Simulation summary

LuAlB2O6 (R-3), Cl substituting for O, 1 in 24
functional: DFT-PBEsol
net spin magnetization integrated over the cell: 1 Bohr magnetons
highest spin magnetic moment among all atomic sites: 0.166 Bohr magnetons

W3Mo2Ni (Amm2)
functional: DFT-HSE06
remark: doubtful: it includes the strain energy of another functional's geometry
E_form: 0.20 eV per atom

CsRbY2Se4 (P-6m2), (11-20) surface, 8.4 Å film
functional: DFT-r2SCAN
ionisation energy: 4.54 eV

BaMgAu2Ga (I-4m2), (100) surface plane, thickness t = 6.6 Å
functional: DFT-r2SCAN
electron work function: 3.17 eV